crystal, space group, method, formation energy referenced to the P-6 phases of TaMoN2 and TaWN2 [meV atom⁻¹]
Ta3MoW2N6, P3, PBEsol, -1.753